Mo4SSe3Te4 (Cm), +3.6% shear strain between [010] and [100]
functional: rev-vdW-DF2
electron effective mass: 0.59 m0